Calculations on tetragonal La2RuGaSb [P4/mmm] with GGA-PBEsol yield an electronic DOS in a window of about ±0.2 eV centered on the Fermi energy of 0.484 states/eV per atom, a Voigt–Reuss–Hill shear modulus of 31.21 GPa, a Young's modulus E in the Hill approximation of 81.28 GPa, an elastic constant C11 of 111.4 GPa, an elastic constant C12 of 49.43 GPa and an elastic constant C13 of 28.01 GPa.
Calculations on trigonal HfTiSe2Te2 [P3m1] with LDA yield an electronic DOS in a window of about ±0.2 eV centered on the Fermi energy of 0.367 states/eV per atom.
Calculations on rhombohedral YAlH6 [R-3m] with GGA-PBEsol yield an electronic DOS in a window of about ±0.2 eV centered on the Fermi energy of 0.070 states/eV per atom.
Calculations on tetragonal V4GaSi [P4/mmm] with GGA-PBEsol yield an electronic DOS in a window of about ±0.2 eV centered on the Fermi energy of 0.770 states/eV per atom, a Voigt–Reuss–Hill shear modulus of 92.65 GPa, a Young's modulus E in the Hill approximation of 238.9 GPa, an elastic constant C11 of 268.8 GPa, an elastic constant C12 of 172.7 GPa and an elastic constant C13 of 124.3 GPa.
Calculations on tetragonal ordered Zr2Si0.5Sn0.5 [I422] with LDA yield an electronic DOS in a window of about ±0.2 eV centered on the Fermi energy of 0.526 states/eV per atom.
Calculations on orthorhombic V3C2N [Immm] (ε_biax = +0.5% in the (001) plane) with rVV10 yield an electronic DOS in a window of about ±0.2 eV centered on the Fermi energy of 0.647 states/eV per atom.
Calculations on hexagonal titanium mononitride [P6_3/mmc] with GGA-PBEsol yield an electronic DOS in a window of about ±0.2 eV centered on the Fermi energy of 0.484 states/eV per atom, an average electron speed at the Fermi level of 4.887 10⁵ m/s, a Voigt–Reuss–Hill shear modulus of 101.8 GPa, a Young's modulus E in the Hill approximation of 267.8 GPa, a total energy with respect to the NaCl-type structure of 143.0 meV/atom and a Voigt-Reuss-Hill Poisson ratio ν_VRH of 0.315. In the lab, TiN (Fm-3m) shows a shear modulus of 210 GPa (polycrystal, 298 K) and a Young's modulus of 350 GPa. In the lab, TiN (cubic, Fm-3m) shows a Poisson's ratio of 0.19.
Calculations on PbSi3C3Sn [Pm] with r²SCAN yield an electronic DOS in a window of about ±0.2 eV centered on the Fermi energy of 0.285 states/eV per atom.